Within r2SCAN meta-GGA, Sr7Ge3 in P63mc is found to have a modulus of rigidity (G) of 11.9 GPa, an elastic modulus (E) of 30.5 GPa, a transverse contraction ratio of 0.28, a mass per unit volume of 3.60 g/cm^3, a bulk modulus −V(∂P/∂V) of 22.3 GPa and a universal anisotropy index A^U of 0.54. Within r2SCAN meta-GGA, Ni2Ru in C2/m is found to have a modulus of rigidity (G) of 116 GPa, an elastic modulus (E) of 300 GPa, a transverse contraction ratio of 0.30, a mass per unit volume of 10.4 g/cm^3, a bulk modulus −V(∂P/∂V) of 244 GPa and a universal anisotropy index A^U of 0.84. Within r2SCAN meta-GGA, K4Zr5O12 in P-3m1 is found to have a modulus of rigidity (G) of 59.9 GPa, an elastic modulus (E) of 157 GPa, a transverse contraction ratio of 0.31, a mass per unit volume of 4.34 g/cm^3, a bulk modulus −V(∂P/∂V) of 139 GPa and a universal anisotropy index A^U of 0.57. Within r2SCAN meta-GGA, iron trialuminide in #136 is found to have a modulus of rigidity (G) of 82.2 GPa, an elastic modulus (E) of 201 GPa, a transverse contraction ratio of 0.22, a mass per unit volume of 3.73 g/cm^3, a bulk modulus −V(∂P/∂V) of 119 GPa and a universal anisotropy index A^U of 0.90. In the lab, FeAl3 (C2/m) shows a Young's modulus of 130 GPa and a density of 3.89 g/cm³. Within r2SCAN meta-GGA, YIr₃Si₂ in #191 is found to have a modulus of rigidity (G) of 127 GPa, an elastic modulus (E) of 320 GPa, a transverse contraction ratio of 0.26, a mass per unit volume of 12.4 g/cm^3, a bulk modulus −V(∂P/∂V) of 223 GPa and a universal anisotropy index A^U of 0.09. GdMoO4Br in P-1 was studied in r2SCAN meta-GGA, where its modulus of rigidity (G) equals 20.9 GPa, its elastic modulus (E) equals 55.7 GPa, its transverse contraction ratio equals 0.33, its mass per unit volume equals 5.21 g/cm^3, its bulk modulus −V(∂P/∂V) equals 53.0 GPa and its universal anisotropy index A^U equals 4.2. Within r2SCAN+rVV10, Sn₂SF₂ in #12 is found to have a modulus of rigidity (G) of 14.9 GPa, an elastic modulus (E) of 36.9 GPa, a transverse contraction ratio of 0.24, a mass per unit volume of 5.07 g/cm^3, a bulk modulus −V(∂P/∂V) of 22.2 GPa and a universal anisotropy index A^U of 0.58. SrInP in P4/nmm was studied in r2SCAN+rVV10, where its modulus of rigidity (G) equals 27.1 GPa, its elastic modulus (E) equals 66.6 GPa, its transverse contraction ratio equals 0.23, its mass per unit volume equals 4.52 g/cm^3, its bulk modulus −V(∂P/∂V) equals 40.8 GPa and its universal anisotropy index A^U equals 0.71.